An ordered monolayer of the carboxylic acid C3H6O2 (R-COOH → RCOO* + ½ H2, R = ethyl) on adsorbate-free Cu(100) surface (molecular coverage 3.94 nm⁻², 1 per periodic cell) was studied in BEEF-vdW on rev-vdW-DF2 geometries (remark: not checked against measurements), where its per-molecule reaction energy ΔE$_{r}$ (from the uncoated surface and gaseous reactant, ΔE$_{r}$ < 0 favorable) equals -0.71 eV and its work function of the bare surface equals 4.73 eV.